DFT-r2SCAN run on CoGeMn₂ (Imm2, #44), single arsenic impurity atom (remark: it replaces Ge) finished: heat of solution at saturation = 0.87 eV, change of volume = 1.8 Å³ per solute atom
r2SCAN+rVV10 with HSE06 band edges run on emplectite BiCuS₂, interstitial S (Sᵢ), in the growth environment that most promotes this defect finished: formation energy with Fermi level in mid gap = 2.02 eV
DFT-HSE06 run on CuNb₃O₈ (P2₁/c, #14), substitutional N on the O site (NO), site multiplicity 4, Wyckoff letter e, coordinates 0.35 0.6 0.54 finished: transition level above valence band (0/-1) = 0.05 eV, transition level below conduction band (0/-1) = 1.73 eV
r2SCAN with HSE06 band edges run on Li₂Mg₂O₁₂S₃ (Pbcn, #60), substitutional Al on the Mg site (AlMg) finished: transition level above valence band (+1/-1) = 5.02 eV, transition level below conduction band (+1/-1) = 2.75 eV